crystal; symmetry; case; theory; remark; equilibrium activation energy of diffusion by Ni vacancies, from its most stable site (Ni-rich) [eV]; equilibrium activation energy of diffusion by Ni vacancies, from its most stable site (Si-rich) [eV]
cubic NiSi₂; Fm3̄m, No. 225; Cu solute, rich limits from the elemental reference phases or the onset of spontaneous vacancy formation, neglecting secondary compound phases; r2SCAN; "this method missed its lab check; this route is in doubt"; 7.27; 6.42